Simulation summary

strontium monoaluminate (space group P21), interstitial cobalt atom by DFT-r2SCAN -> E_bind (single Co interstitial) -4.10 eV, V(host + one Co atom) − V(host) 7.8 Å^3, M_tot(host cell + one Co atom) − M_tot(host cell) 1 μ_B
Gd3Al5O12 (space group Ia-3d), interstitial Co by DFT-r2SCAN -> E_bind (single Co interstitial) -5.81 eV, V(host + one Co atom) − V(host) 14.8 Å^3, M_tot(host cell + one Co atom) − M_tot(host cell) 1 μ_B
Cd2ZnSe2S (space group Cmc21), interstitial Co by r2SCAN+rVV10 (remark: may include the filling of a band) -> E_bind (single Co interstitial) -2.81 eV
MgCdZn2Se4 (magnesium cadmium zinc selenide) (space group I-42m), interstitial cobalt atom by r2SCAN+rVV10 (remark: may include the filling of a band) -> E_bind (single Co interstitial) -3.05 eV
Pt5Te4 (platinum telluride) (space group P21/c), interstitial cobalt atom by DFT-r2SCAN -> E_bind (single Co interstitial) -1.32 eV, V(host + one Co atom) − V(host) 12.1 Å^3, M_tot(host cell + one Co atom) − M_tot(host cell) 1.79 μ_B
ZrNi2Si2 (zirconium nickel silicide) (space group I4/mmm), interstitial cobalt atom by DFT-r2SCAN -> E_bind (single Co interstitial) -2.29 eV, V(host + one Co atom) − V(host) 14.1 Å^3, M_tot(host cell + one Co atom) − M_tot(host cell) 0.00 μ_B
MoRu7 (space group P-6m2), interstitial Co by DFT-r2SCAN -> E_bind (single Co interstitial) -5.68 eV, V(host + one Co atom) − V(host) 18.1 Å^3, M_tot(host cell + one Co atom) − M_tot(host cell) 0.00 μ_B
Bi2Mg4O9 (bismuth magnesium oxide) (space group P-3c1), interstitial cobalt atom by DFT-r2SCAN (remark: may include the filling of a band) -> E_bind (single Co interstitial) -0.26 eV
ZrTi4N6 (space group Cmcm), interstitial Co by DFT-r2SCAN -> E_bind (single Co interstitial) -1.51 eV, V(host + one Co atom) − V(host) 8.5 Å^3, M_tot(host cell + one Co atom) − M_tot(host cell) 0.00 μ_B
ordered Hf0.5Ti2.5C2 (space group C2/m), interstitial cobalt atom by DFT-r2SCAN -> E_bind (single Co interstitial) -1.61 eV, V(host + one Co atom) − V(host) 8.5 Å^3, M_tot(host cell + one Co atom) − M_tot(host cell) 0.00 μ_B
Ta2V2C3 (space group C2/m), interstitial Co by DFT-r2SCAN -> E_bind (single Co interstitial) -2.73 eV, V(host + one Co atom) − V(host) 11.1 Å^3, M_tot(host cell + one Co atom) − M_tot(host cell) 0.00 μ_B
B20 NiSi (space group P213), interstitial Co by DFT-r2SCAN (remark: with one Ni atom pushed out of its site, with the framework broken) -> E_bind (single Co interstitial) -1.63 eV
Ti-W-Pd compound Ti2WPd (space group P4/mmm), interstitial cobalt atom by DFT-r2SCAN -> E_bind (single Co interstitial) -2.86 eV, V(host + one Co atom) − V(host) 14.8 Å^3, M_tot(host cell + one Co atom) − M_tot(host cell) 0.00 μ_B
MgCd2Se2S (space group Cmc21), interstitial Co by r2SCAN+rVV10 (remark: may include the filling of a band) -> E_bind (single Co interstitial) -2.83 eV
Pd-Cd-Tl compound Pd5Cd2Tl (space group I4/mmm), interstitial cobalt atom by DFT-r2SCAN (remark: with the framework broken) -> E_bind (single Co interstitial) -3.07 eV
MgB9N (space group R-3m), interstitial cobalt atom by DFT-r2SCAN -> E_bind (single Co interstitial) -3.67 eV, V(host + one Co atom) − V(host) 7.5 Å^3, M_tot(host cell + one Co atom) − M_tot(host cell) 1 μ_B
beta-gallium sesquiselenide (space group Cc), interstitial cobalt atom by DFT-r2SCAN (remark: may include the filling of a band) -> E_bind (single Co interstitial) -1.62 eV